DFT (PBE) predicts that InAlAsSb [R3m, no. 160] has a ΔE_f of -0.23 eV per atom.
DFT (PBEsol) gives Ruddlesden–Popper potassium tetrafluoronickelate(II) (remark: not the ground state) a ΔE_f of -2.34 eV per atom.
DFT (PBE) predicts that SnPbSi [Pm, no. 6] has a ΔE_f of 0.26 eV per atom.
MACE-MPA-0 (machine-learned potential) predicts that YSc2In2N5 [Cm] has a ΔE_f of -1.00 eV per atom.